Computed values

Sc5RhPd3Cu [P4/nmm], interstitial H by r2SCAN → binding energy of a single interstitial H atom 1.08 eV, ΔV_rel(H_i) 1.4 Å³, change in total magnetization of the cell upon insertion of one H atom 0.75 μB
TaV3C [Pnma, #62], interstitial hydrogen atom by r2SCAN → binding energy of a single interstitial H atom 0.52 eV, ΔV_rel(H_i) 1.9 Å³, change in total magnetization of the cell upon insertion of one H atom 0.00 μB
Al2Si2O7 [P21/c], interstitial H by r2SCAN → binding energy of a single interstitial H atom -3.05 eV, ΔV_rel(H_i) 1.9 Å³, change in total magnetization of the cell upon insertion of one H atom 1 μB
Gd3Be4ScAl4O16 [Pm], interstitial H by r2SCAN → binding energy of a single interstitial H atom -2.58 eV, ΔV_rel(H_i) 1.8 Å³, change in total magnetization of the cell upon insertion of one H atom -1 μB
ordered Mg0.25Cd0.75Te [R3m, #160], interstitial hydrogen atom by r2SCAN → binding energy of a single interstitial H atom -1.96 eV, ΔV_rel(H_i) 17.7 Å³, change in total magnetization of the cell upon insertion of one H atom 0.99 μB
Y3Pt4Ge6 [P21/m, #11], interstitial hydrogen atom by r2SCAN → binding energy of a single interstitial H atom 0.14 eV, ΔV_rel(H_i) 0.2 Å³, change in total magnetization of the cell upon insertion of one H atom 0.00 μB
TiMnFeCo [F-43m, #216], interstitial hydrogen atom by r2SCAN → binding energy of a single interstitial H atom 0.20 eV, ΔV_rel(H_i) 3.5 Å³, change in total magnetization of the cell upon insertion of one H atom 0.36 μB, net magnetic moment reduction caused by one added H atom -0.36 μB
PbY4Te3 [I4/mmm, #139], interstitial hydrogen atom by r2SCAN+rVV10 → binding energy of a single interstitial H atom -0.18 eV, ΔV_rel(H_i) 4.7 Å³, change in total magnetization of the cell upon insertion of one H atom 0.00 μB
Ni3Pt2 [P-1, #2], interstitial hydrogen atom by r2SCAN → binding energy of a single interstitial H atom -0.15 eV, ΔV_rel(H_i) 1.4 Å³, change in total magnetization of the cell upon insertion of one H atom -0.68 μB, net magnetic moment reduction caused by one added H atom 0.68 μB
Cr4ZrN5 [I4/m, #87], interstitial hydrogen atom by PBEsol → binding energy of a single interstitial H atom -1.80 eV, ΔV_rel(H_i) 3.1 Å³, change in total magnetization of the cell upon insertion of one H atom 0.44 μB
LuScPd [P-62m, #189], interstitial hydrogen atom by r2SCAN → binding energy of a single interstitial H atom 0.66 eV, ΔV_rel(H_i) 0.7 Å³, change in total magnetization of the cell upon insertion of one H atom 0.86 μB
CsIr2Al9 [I41/amd], interstitial H by r2SCAN → binding energy of a single interstitial H atom -0.09 eV, ΔV_rel(H_i) 5.3 Å³, change in total magnetization of the cell upon insertion of one H atom 0.00 μB
half-Heusler HfCoSb, interstitial hydrogen atom by r2SCAN → binding energy of a single interstitial H atom -1.32 eV, ΔV_rel(H_i) 3.2 Å³, change in total magnetization of the cell upon insertion of one H atom 0.00 μB
Pr2Y3Pt2Bi [I-42m, #121], interstitial hydrogen atom by PBEsol (remark: 4f moments left out) → binding energy of a single interstitial H atom 1.12 eV, ΔV_rel(H_i) 0.1 Å³, change in total magnetization of the cell upon insertion of one H atom 0.00 μB
LaCrO3 [Pnma, #62], interstitial hydrogen atom by r2SCAN+U → binding energy of a single interstitial H atom -2.46 eV, ΔV_rel(H_i) 10.9 Å³, change in total magnetization of the cell upon insertion of one H atom 1 μB
TaGeAs [P4/nmm], interstitial H by r2SCAN → binding energy of a single interstitial H atom -1.38 eV, ΔV_rel(H_i) 6.7 Å³, change in total magnetization of the cell upon insertion of one H atom 0.00 μB